H_i near the HfO₂/SiO₂/Si₀.₇₅Ge₀.₂₅(001) interface (Si₀.₇₅Ge₀.₂₅ strained to Si), d = 1.4 Å from interface 1 (upper Si₀.₇₅Ge₀.₂₅(001)/a-SiO₂ interface) into amorphous SiO₂, q = +1: 2 Si neighbours, q = -1: 1 Si neighbours by r²SCAN (remark: one site in one model; shallow levels aren't counted; its rebonding leaves an atom further out short of a bond; its depth differs with its charge) => stable charge state at the VBM of Si₀.₇₅Ge₀.₂₅ 1 e, stable charge state at the CBM of Si₀.₇₅Ge₀.₂₅ -1 e
W on Si's site near the interface of pseudomorphic Si0.75Ge0.25 on Si(001), 2.1 Å into the Si0.75Ge0.25 from interface 1, at a site bonded to 4 Si by HISS (remark: one site in one model; shallow levels aren't counted) => stable charge state at the VBM of Si₀.₇₅Ge₀.₂₅ 0.00 e, stable charge state at the CBM of Si₀.₇₅Ge₀.₂₅ -1 e